{"compound": "Ti3HfC4", "space_group": "Cmmm", "system": "-1% biaxial strain in the (001) plane", "method": "PBEsol", "volume [Å³/atom]": 10.4}
{"compound": "Al2Ga2S5Se", "space_group": "#5", "method": "PET-OMat-S+D3(BJ) (machine-learned potential)", "volume [Å³/atom]": 18.1}